HISS run on BeAlB (F-43m) finished: volume = 10.0 Å³/atom
SCAN run on NaGaGeS₄ (I4̄) finished: volume = 23.9 Å³/atom
PBEsol run on NaCu2VSe4 (P-42m) finished: volume = 26.9 Å³/atom
optB86b-vdW run on LiPd₅As (P4/mmm) finished: volume = 15.4 Å³/atom
HSE12 run on SrOs₂O₆ (P3̄1m) finished: volume = 13.8 Å³/atom
r2SCAN+SOC run on Sn8GeSi (I-4) finished: volume = 32.2 Å³/atom
PBEsol run on LaNi3Cu2 (P6/mmm) finished: volume = 14.2 Å³/atom
LDA+SOC run on Cd₃ZnS₂Te₂ (P3m1), P = 6 GPa finished: volume = 24.5 Å³/atom
r²SCAN run on Heusler Co₂MnGa (Fm3̄m) finished: volume = 11.4 Å³/atom
r2SCAN+rVV10+SOC run on Ti₂CuGe (P4/mmm) finished: volume = 14.5 Å³/atom
rigid-ion Morse (force field) run on 9R-BaSiO₃, uniaxial [11̄00] strain of -4.5% finished: volume = 12.1 Å³/atom
HSE06 run on LiThNSe (R3̄m) finished: volume = 18.9 Å³/atom